Calculated properties

Calculations on a neutral vacancy on the S sublattice (site 1 of 5) in ordered Hf$_{0.8}$Ti$_{0.2}$S$_2$ (P-3m1) (supercell size: 45 atoms, reference: pure elements) with r2SCAN+D3(BJ) yield a formation energy of 4.5 eV. Calculations on a neutral vacancy on the Te sublattice in a sheet of ordered W$_{0.5}$Mo$_{0.5}$SeTe (supercell size: 36 atoms, reference: pure elements) with DFT-PBEsol yield a formation energy of 2.4 eV.